r2SCAN+D3(BJ) gives the (101) surface of Rh5Zn4Si in P4/mmm (8.7 Å film) a density of states within about 0.2 eV of the Fermi energy of 0.564 states/eV per atom. HISS gives the orthorhombic Sc5ZrRu6(001) surface in Immm (d_slab = 13.5 Å) a density of states within about 0.2 eV of the Fermi energy of 0.371 states/eV per atom. HSE12s predicts that a (0001) film of Pt3Ag2 (about 12 Å thick, with Ru for the outermost Pt) has a density of states within about 0.2 eV of the Fermi energy of 0.643 states/eV per atom, a DOS spin polarization near EF of -46.30 % and a maximum spin magnetic moment on a single atom of 2.406 μ_B. BLYP gives the tetragonal LaNiAs2(100) surface in P4/nmm (d_slab = 5.9 Å) a density of states within about 0.2 eV of the Fermi energy of 0.852 states/eV per atom. r2SCAN predicts that cubic TiNbMo2 in Fm-3m has a density of states within about 0.2 eV of the Fermi energy of 1.137 states/eV per atom and an average Fermi velocity of 5.044 10⁵ m/s. PBEsol predicts that the rhombohedral Co2NiCu2(10-11) surface in R-3m (d_slab = 4.3 Å) has a density of states within about 0.2 eV of the Fermi energy of 1.103 states/eV per atom, a DOS spin polarization near EF of -69.69 % and a maximum spin magnetic moment on a single atom of 1.842 μ_B. r2SCAN predicts that a film, in (100) orientation, of Sr2CoPtO6 (thickness t ≈ 8 Å) has a density of states within about 0.2 eV of the Fermi energy of 0.364 states/eV per atom, a DOS spin polarization near EF of -0.46 % and a maximum spin magnetic moment on a single atom of 2.620 μ_B. r2SCAN gives the cubic PdIn(001) surface in P213 (d_slab = 7.8 Å) (remark: doubtful) a density of states within about 0.2 eV of the Fermi energy of 0.295 states/eV per atom. r2SCAN+rVV10 gives the orthorhombic Ti2Co3Al(100) surface in Cmmm (d_slab = 6.2 Å) (remark: doubtful) a density of states within about 0.2 eV of the Fermi energy of 0.670 states/eV per atom, a DOS spin polarization near EF of 2.30 % and a maximum spin magnetic moment on a single atom of 1.294 μ_B. r2SCAN+SOC predicts that the tetragonal Mg2Pd(101) surface in I4/mcm (d_slab = 6.3 Å) (remark: doubtful) has a density of states within about 0.2 eV of the Fermi energy of 0.392 states/eV per atom. r2SCAN predicts that the orthorhombic WCr(001) surface in Imma (d_slab = 12.8 Å) has a density of states within about 0.2 eV of the Fermi energy of 0.727 states/eV per atom. PBEsol gives the (101) surface of VAu3 in P4/nmm (9.1 Å film) a density of states within about 0.2 eV of the Fermi energy of 0.660 states/eV per atom.